r2SCAN+rVV10 run on Im-3m Mo(100) on I4/mmm Na4OI2(001) finished: minimum interfacial distance = 2.99 Å, interface dipole barrier = 1.53 eV
r2SCAN+rVV10 run on orthorhombic yttrium monosilicide (010)/hexagonal boron nitride (0001) interface finished: minimum interfacial distance = 2.92 Å, interface dipole barrier = 0.745 eV
r2SCAN+rVV10 run on hexagonal NdGa2 (10-11)/cubic cadmium sulfide (110) interface finished: minimum interfacial distance = 2.57 Å, interface dipole barrier = -1.11 eV
r2SCAN+rVV10 run on Pm-3m Ni3Si(111) on P63/mmc CuS(0001) finished: minimum interfacial distance = 2.16 Å
r2SCAN+rVV10 run on monoclinic lanthanum tantalate (001)/trigonal silica (10-10) interface finished: minimum interfacial distance = 1.60 Å, interface dipole barrier = -3.42 eV
r2SCAN+rVV10 run on hexagonal niobium disilicide (10-10)/perovskite lanthanum lutetium oxide (100) interface finished: minimum interfacial distance = 1.74 Å, interface dipole barrier = 1.08 eV
r2SCAN+rVV10 run on CsCl-type HoHg (110)/silicon carbide (110) [F-43m] interface finished: minimum interfacial distance = 2.29 Å, interface dipole barrier = -1.30 eV
r2SCAN+rVV10 run on cubic BaMoO3 (111)/orthorhombic magnesium germanium nitride (010) interface finished: minimum interfacial distance = 1.82 Å, interface dipole barrier = -0.0336 eV
r2SCAN+rVV10 run on P63/mmc Zr(0001) on Pbcn CaNb2O6(100), fit 2 finished: minimum interfacial distance = 2.18 Å, interface dipole barrier = 4.25 eV
r2SCAN+rVV10 run on trigonal tantalum hemicarbide (0001)/α-Ti3SiC2 (0001) interface finished: minimum interfacial distance = 2.69 Å, junction contact potential = -0.536 eV
r2SCAN+rVV10 run on fcc lead (110)/orthorhombic Ca3VN3 (100) interface finished: minimum interfacial distance = 2.51 Å, interface dipole barrier = 1.85 eV
r2SCAN+rVV10 run on trigonal tantalum hemicarbide (01-11)/zinc-blende beryllium telluride (110) interface finished: minimum interfacial distance = 1.74 Å, interface dipole barrier = 0.380 eV
r2SCAN+rVV10 run on trigonal silica (10-10)/rhombohedral strontium nitride bromide (10-14) interface finished: minimum interfacial distance = 1.66 Å
r2SCAN+rVV10 run on Im-3m Na(111) on Fm-3m Na2Te(111) finished: minimum interfacial distance = 3.18 Å, interface dipole barrier = 0.627 eV
r2SCAN+rVV10 run on hexagonal Zr3Al3C5 (0001)/tetragonal magnesium silicon arsenide (100) interface finished: minimum interfacial distance = 2.05 Å, interface dipole barrier = -1.30 eV
r2SCAN+rVV10 run on α-Ta (110)/rhombohedral RbDyO2 (10-14) interface, coincidence cell 3 finished: minimum interfacial distance = 1.99 Å, interface dipole barrier = 4.29 eV
r2SCAN+rVV10 run on tetragonal Hf3Te2 (001)/cubic iron disulfide (100) interface finished: minimum interfacial distance = 2.61 Å, interface dipole barrier = -0.222 eV
r2SCAN+rVV10 run on Fdd2 PdF4(100) on P3221 SiO2(10-10) finished: minimum interfacial distance = 1.56 Å
r2SCAN+rVV10 run on hexagonal carbon (0001)/rhombohedral molybdenum disulfide (0001) interface finished: minimum interfacial distance = 3.38 Å, interface dipole barrier = -0.537 eV
r2SCAN+rVV10 run on face-centered cubic silver (111)/monoclinic lutetium tantalate (010) interface finished: minimum interfacial distance = 2.53 Å, interface dipole barrier = 0.509 eV
r2SCAN+rVV10 run on Fm-3m Au(100) on P-1 HfZrO4(110) [baddeleyite (110)] finished: minimum interfacial distance = 2.37 Å, interface dipole barrier = 0.902 eV
r2SCAN+rVV10 run on monoclinic Pd7Se2 (001)/cubic aluminum antimonide (100) interface finished: minimum interfacial distance = 2.42 Å, interface dipole barrier = 0.189 eV
r2SCAN+rVV10 run on fcc copper (100)/orthorhombic zinc germanium nitride (010) interface finished: minimum interfacial distance = 1.98 Å, interface dipole barrier = -0.371 eV
r2SCAN+rVV10 run on rutile iridium oxide (100)/cubic ceria (110) interface finished: minimum interfacial distance = 1.90 Å, interface dipole barrier = 2.43 eV